DFT-r2SCAN predicts that an O atom (bonded to 2 In and 1 Zn; to 2 In, 1 Ga and 1 Zn without the defect; 3.27 Å from the defect) at interstitial H (charge -1; as a hydroxyl; nearest metals Ga at 2.4 Å, Zn at 2.5 Å, Ga at 2.5 Å, Zn at 2.7 Å and Zn at 2.8 Å) in amorphous InGaZnO4 (cooled at 3 K/ps) (remark: not checked against measurements; a learned potential made the glass; it may ionize in a larger cell; metals trap two of the electrons, and in HSE06 such forms are almost never as stable as charge +1; includes a lasting rearrangement of the glass; without the cell's charged background, about 0.2 eV higher per unit of positive charge; with the core hole its sign may differ) has an O 1s binding energy shift in the initial-state approximation, relative to the O mean in the pristine film of -0.58 eV and an O 1s BE shift (initial state only, same atom, defective minus pristine) of -0.34 eV.